PBE0-D3(BJ) predicts that gaseous CF2CCHC(CF2)OH has a permanent electric dipole moment of 0.90 D, an E_HOMO of -6.88 eV, a calculated frontier orbital energy gap of 5.09 eV, a zero-point vibrational energy of 170.3 kJ mol⁻¹ and a Sm° (T = 298 K) of 402 J/(mol K).
PBE0-D3(BJ) gives gaseous [CoI2]2 (remark: a ground state's spin is unsure) a permanent dipole moment of 0.19 D, an E_HOMO of -7.63 eV, a calculated E_LUMO − E_HOMO of 3.98 eV, a ZPVE of 8.3 kJ mol⁻¹, a standard-state entropy at 298 K of 492 J/(mol K) and a harmonic wavenumber of the strongest infrared band of 285 cm^-1.
ωB97X-D3(BJ) gives gaseous Si(CH3)3(NHSiH2OSiH2OSiH2OSiH2OSi(CH3)3) a permanent dipole moment of 2.26 D.
ωB97M-V without VV10//ωB97X-D3(BJ) gives gaseous TiH3Cl (name: chlorotrihydridotitanium) a total dipole moment of 0.65 D.
PBE0-D3(BJ) predicts that gaseous Co(CO)2(NO)(PH3) has a permanent dipole moment of 3.25 D, an E_HOMO of -6.53 eV, a calculated E_LUMO − E_HOMO of 4.99 eV, a ZPVE of 136.4 kJ mol⁻¹, a standard-state entropy at 298 K of 426 J/(mol K) and a harmonic wavenumber of the strongest infrared band of 1905 cm^-1.
ωB97M-V without VV10//ωB97X-D3(BJ) predicts that gaseous FeH (name: iron monohydride) has a total dipole moment of 2.85 D.
PBE0-D3(BJ) gives gaseous YCl3(C2H4) a permanent dipole moment of 3.81 D, an E_HOMO of -8.78 eV, a calculated E_LUMO − E_HOMO of 6.11 eV, a ZPVE of 146.6 kJ mol⁻¹, a standard-state entropy at 298 K of 437 J/(mol K) and a harmonic wavenumber of the strongest infrared band of 371 cm^-1.
PBE0-D3(BJ) gives gaseous SiI3N(C(CH3)(NCH(CH3)2))(CH(CH3)2) a permanent electric dipole moment of 7.47 D, an E_HOMO of -6.51 eV, a calculated frontier orbital energy gap of 5.00 eV, a zero-point vibrational energy of 655.7 kJ mol⁻¹ and a Sm° (T = 298 K) of 620 J/(mol K).
ωB97M-V without VV10//ωB97X-D3(BJ) predicts that gaseous Bi(OH)2 (name: dihydroxobismuth) has a total dipole moment of 1.32 D.
ωB97M-V without VV10//ωB97X-D3(BJ) gives gaseous NiI(NH2) (name: amidoiodonickel) a total dipole moment of 3.56 D.
ωB97X-D3(BJ) gives gaseous Hf(NHSi(NH2)3)CpCl2 a permanent dipole moment of 4.10 D.
PBE0-D3(BJ) predicts that gaseous Ga(dmap) (dmap: 1-dimethylamino-2-propoxo) has a permanent dipole moment of 4.00 D, an E_HOMO of -5.91 eV, a calculated E_LUMO − E_HOMO of 5.27 eV, a ZPVE of 450.9 kJ mol⁻¹, a standard-state entropy at 298 K of 415 J/(mol K) and a harmonic wavenumber of the strongest infrared band of 2997 cm^-1.
rev-vdW-DF2 gives gaseous ZrC10H30N6Si, the monomer of Zr2(C6H18N4Si)2(NMe2)4 (C6H18N4Si has SMILES CN(C)[Si]([N-2])(N(C)C)N(C)C) (from the crystal with space group C2/c, 2 formula units per primitive cell) a total dipole moment of 3.63 D and a harmonic frequency of the softest vibrational mode of 18 cm^-1.
ωB97M-V without VV10//ωB97X-D3(BJ) predicts that gaseous WF5(NCO) (name: pentafluoro(isocyanato)tungsten) has a total dipole moment of 1.42 D.
ωB97X-D3(BJ) predicts that gaseous MoO2ClF has a permanent dipole moment of 0.95 D.
ωB97M-V without VV10//ωB97X-D3(BJ) predicts that gaseous MoF4(NH2) (name: amidotetrafluoromolybdenum) has a total dipole moment of 2.83 D.
ωB97M-V without VV10//ωB97X-D3(BJ) predicts that gaseous TiH2F2 (name: difluorodihydridotitanium) has a total dipole moment of 0.47 D.
PBE0-D3(BJ) gives gaseous Zn(iPr-amd)2 (iPr-amd: N,N'-diisopropylacetamidinato) a permanent dipole moment of 0.04 D, an E_HOMO of -5.46 eV, a calculated E_LUMO − E_HOMO of 5.21 eV, a ZPVE of 1279.5 kJ mol⁻¹, a standard-state entropy at 298 K of 759 J/(mol K) and a harmonic wavenumber of the strongest infrared band of 1581 cm^-1.
ωB97M-V without VV10//ωB97X-D3(BJ) predicts that gaseous As(OEt)2 (name: diethoxoarsenic) has a total dipole moment of 1.04 D.
scalar-relativistic r2SCAN predicts that a free pair of neutral helium and calcium atoms (lowest electronic state found, positive if the Ca end is positive) has a dipole moment μ at an interatomic distance of 3.25 Å of -0.87 D, a dipole moment μ at an interatomic distance of 3.5 Å of -0.60 D and a dipole moment μ at an interatomic distance of 3.75 Å of -0.41 D.
ωB97M-V without VV10//ωB97X-D3(BJ) gives gaseous SI (name: sulfur monoiodide) a total dipole moment of 0.99 D.
ωB97M-V without VV10//ωB97X-D3(BJ) gives gaseous ZrCl2Br (name: bromodichlorozirconium) a total dipole moment of 0.03 D.
scalar-relativistic r2SCAN gives a free pair of neutral iron and mercury atoms (lowest electronic state found, positive if the Hg end is positive) a dipole moment μ at an interatomic distance of 1.4 Å of 1.20 D, a dipole moment μ at an interatomic distance of 1.5 Å of 0.07 D, a dipole moment μ at an interatomic distance of 1.6 Å of 0.22 D, a dipole moment μ at an interatomic distance of 1.8 Å of 0.31 D, a dipole moment μ at an interatomic distance of 2 Å of 0.34 D and a dipole moment μ at an interatomic distance of 2.2 Å of 0.38 D.
ωB97M-V without VV10//ωB97X-D3(BJ) predicts that gaseous ZrCl3(OiPr) (name: trichloro(isopropoxo)zirconium) has a total dipole moment of 3.88 D.